crystal & case & theory & remark & oxygen K-edge absorption threshold shift ΔE relative to the same atom in the absence of the defect [eV] & O K-edge absorption centroid shift relative to the same atom without the defect [eV] \\
\hline
InGaZnO4 in the amorphous state & O atom (neighbours Ga at 1.95 Å (which has 3 O), Ga at 1.96 Å (5 O), In at 2.06 Å (4 O); 2.37 Å from the defect) at an O vacancy (charge 0; the missing O was bonded to 2 In, 1 Ga and 1 Zn; nearest metals Ga at 1.4 Å, In at 2.0 Å, Zn at 2.5 Å, In at 2.7 Å and Zn at 3.2 Å) & r2SCAN with a full core hole & such values missed their lab check; a learned potential made the glass & -0.99 & 0.14 \\